DFT results

HSE06+D3(BJ) run on an O vacancy with added 2 H near the interface of amorphous Al2O3 on monolayer WSe2, 1.7 Å into the amorphous Al2O3 from interface 1 (remark: one site in one model) finished: total spin magnetisation in charge state +1 = 1 μB, largest atomic Hirshfeld spin population, on Al, charge state +1 = 0.31 μB